Computed values

Au4V in No. 12
functional: PBEsol
lattice constant a: 9.069 Å
lattice constant b: 3.975 Å
lattice constant c: 6.407 Å
density: 17.02 g/cm³
mean distance to the nearest neighbour: 2.798 Å
β of the conventional cell: 134.9 °

AlIn2Cd3 in No. 65, (001)-plane biaxial strain: -1.2%
functional: r2SCAN
lattice constant a: 5.175 Å
lattice constant b: 17.34 Å
lattice constant c: 3.079 Å
density: 7.140 g/cm³
mean distance to the nearest neighbour: 2.956 Å
shortest distance from In to its first shell of neighbours: 3.079 Å

CuBSSe in No. 9, P = 16 GPa
functional: HSE06
lattice constant a: 7.063 Å
lattice constant b: 7.058 Å
lattice constant c: 5.590 Å
density: 5.587 g/cm³
mean distance to the nearest neighbour: 1.984 Å
shortest distance from Se to its first shell of neighbours: 2.005 Å

Al2Fe8Si in No. 12, NSP calculation
functional: PBEsol
lattice constant a: 11.40 Å
lattice constant b: 3.921 Å
lattice constant c: 6.065 Å
density: 7.560 g/cm³
mean distance to the nearest neighbour: 2.303 Å